{"compound": "gas-phase reaction Ti(OMe)3(OSiMe3) → Ti(OMe)3 + OSiMe3", "method": "a collision-limit estimate on ωB97M-V//PBE0-D3(BJ)", "remark": "not checked against measurements; unsure, as CCSD(T) disagrees", "upper limit of log10 k∞ (k∞ in s⁻¹) at 200 °C": -29.0, "upper limit of log10 k∞ (k∞ in s⁻¹) at 300 °C": -20.3, "upper limit of log10 k∞ (k∞ in s⁻¹) at 400 °C": -14.1}
{"compound": "gas-phase reaction BCl2I → BCl2 + I", "method": "a collision-limit estimate on r2SCAN-D4//PBE0-D3(BJ)", "remark": "not checked against measurements", "upper limit of log10 k∞ (k∞ in s⁻¹) at 200 °C": -18.1, "upper limit of log10 k∞ (k∞ in s⁻¹) at 300 °C": -12.1, "upper limit of log10 k∞ (k∞ in s⁻¹) at 400 °C": -7.9}
{"compound": "gas-phase reaction V(NtBu)F3 → V(NtBu)F2 + F", "method": "a collision-limit estimate on CCSD(T)//PBE0-D3(BJ)", "remark": "not checked against measurements", "upper limit of log10 k∞ (k∞ in s⁻¹) at 200 °C": -36.3, "upper limit of log10 k∞ (k∞ in s⁻¹) at 300 °C": -26.8, "upper limit of log10 k∞ (k∞ in s⁻¹) at 400 °C": -20.1}
{"compound": "the gas-phase reaction ZrCl4(PH3) → ZrCl4 + PH3", "method": "a collision-limit estimate on PBE0-D3(BJ)", "remark": "not checked against measurements", "upper limit of log10 k∞ (k∞ in s⁻¹) at 200 °C": 11.9, "upper limit of log10 k∞ (k∞ in s⁻¹) at 300 °C": 12.7}
{"compound": "gas-phase reaction V(SiH3)Cl3 → VCl3 + SiH3", "method": "a collision-limit estimate on PBE0-D3(BJ)", "remark": "not checked against measurements", "upper limit of log10 k∞ (k∞ in s⁻¹) at 200 °C": 3.3, "upper limit of log10 k∞ (k∞ in s⁻¹) at 300 °C": 5.8, "upper limit of log10 k∞ (k∞ in s⁻¹) at 400 °C": 7.6}
{"compound": "gas-phase reaction SiI(OMe)3 → Si(OMe)3 + I", "method": "a collision-limit estimate on ωB97M-V//PBE0-D3(BJ)", "remark": "not checked against measurements", "upper limit of log10 k∞ (k∞ in s⁻¹) at 200 °C": -20.9, "upper limit of log10 k∞ (k∞ in s⁻¹) at 300 °C": -14.3, "upper limit of log10 k∞ (k∞ in s⁻¹) at 400 °C": -9.7}
{"compound": "gas-phase reaction Co(dmae)2 → Co(dmae) + dmae", "system": "dmae: 2-dimethylaminoethoxo", "method": "a collision-limit estimate on ωB97M-V//PBE0-D3(BJ)", "remark": "not checked against measurements", "upper limit of log10 k∞ (k∞ in s⁻¹) at 200 °C": -29.6, "upper limit of log10 k∞ (k∞ in s⁻¹) at 300 °C": -20.5, "upper limit of log10 k∞ (k∞ in s⁻¹) at 400 °C": -14.1}
{"compound": "gas-phase reaction Sn(OAc)2 → Sn(OAc) + OAc", "method": "a collision-limit estimate on r2SCAN-D4//PBE0-D3(BJ)", "remark": "not checked against measurements", "upper limit of log10 k∞ (k∞ in s⁻¹) at 200 °C": -22.0, "upper limit of log10 k∞ (k∞ in s⁻¹) at 300 °C": -14.7, "upper limit of log10 k∞ (k∞ in s⁻¹) at 400 °C": -9.6}